Calculated properties

D03 Fe₃Al, Ag replacing Fe (next to 8 Fe), 1 of 24 replaced by r2SCAN -> substitution energy 1.69 eV
luzonite Cu₃AsS₄, Si replacing As, 1 of 4 replaced by r2SCAN -> density of states within about 0.4 eV of the Fermi level 0.336 states/eV per atom